Computed values

compound, space group, case, functional, formation enthalpy [eV/atom]
AgTeSe, P-3m1, -, PBEsol, 0.0
PbUO4 (lead uranate), R-3m, -, BEEF-vdW, -2.5
AuNiSn2, P63/mmc, spin polarization neglected, r²SCAN, -0.2
Zn3BeS4, Pmm2, -, r²SCAN, -1.0
BaCuKO3, Imm2, -, PBE, -1.4
LiMnAs, P4/nmm, -, r²SCAN+rVV10, -0.7
LiPdRhSn, F-43m, -, r²SCAN, -0.6
CaCu4In, F-43m, -, r²SCAN, -0.2